Calculated properties

Ga4Ti2Zr in I4/mmm, no. 139; PBEsol; enthalpy of formation -0.58 eV per atom
ordered InP0.5Sb0.5 in R3m, no. 160; PBEsol; density of states within about 0.2 eV of the Fermi energy 0.053 states/eV per atom; modulus of rigidity (Hill average) 23.73 GPa; Young's modulus (Voigt–Reuss–Hill average) 61.72 GPa; elastic modulus C11 86.19 GPa; elastic modulus C12 35.52 GPa; elastic modulus C13 30.42 GPa
V2TiCN2 in P-3m1, no. 164; HSEsol; density of states within about 0.2 eV of the Fermi energy 0.385 states/eV per atom
cubic CaGeO3 perovskite in Pm-3m, no. 221; r2SCAN50; theoretical E_g 7.17 eV
IrSbTe in Pca21; PBEsol; enthalpy of formation -0.42 eV per atom
Pb3GeO8 in R-3, no. 148; HISS+SOC (remark: doubtful: the cell and its end members may not have kept one structure); energy of mixing ΔE_mix (reference states: PbO2 and GeO2, both in space group Pa-3) 13.61 meV atom⁻¹
PtGeTe in Pmn2_1, no. 31; r2SCAN+SOC; density of states within about 0.2 eV of the Fermi energy 0.138 states/eV per atom
Al4NPAs2 in Pm, no. 6; HSE06; enthalpy of formation -0.65 eV per atom
Zn2SrGeSi in I4mm, no. 107; PET-OMat-S (machine-learned potential); cell volume per atom 20.3 Å^3/atom
PbCd3Se2Te2 in Cm; r²SCAN; theoretical E_g 0.00 eV
Na3H2F in Immm, no. 71; HSE06; cell volume per atom 13.3 Å^3/atom
WNb2B6 in R-3m, no. 166; rMS-RPBEl; enthalpy of formation -0.51 eV per atom